Computed values

We ran PBE+D3(BJ) on TaPtTe4 in C2/m (at 4 GPa) and found that its mean density of states in a window of roughly ±0.2 eV centred on EF is 0.587 states/eV per atom.